Computed values

compound; case; method; remark; result
amorphous SiO2 with 4.1 OH per nm²; "reaction C4H11O2Si* + H* → C4H10 + H2O2Si* at a full inhibitor layer of butyltrihydroxysilane (bound by Si(nBu)(OH)3 + H* → SiC4H11O2* + H2O; 2.8 per nm²), 1.45 nm² cell"; optB88-vdW//r2SCAN+rVV10; "r2SCAN+rVV10 missed its lab check on layers' densities and losses; one patch of a glass that a learned potential made; the slab has a lower form"; "reaction energy excluding product desorption -0.85 eV; reaction energy with products at infinite separation -0.31 eV; energy of desorption of the volatile product 0.54 eV"
the reaction Ti(C6H6)2* → Ti(cyclo[CCHCHCHCHCH])(C6H6)* + H* on Al-terminated γ-TiAl(110); -; rev-vdW-DF2; this method puts whole depositions too far uphill; ΔrE for separately adsorbed species -1.11 eV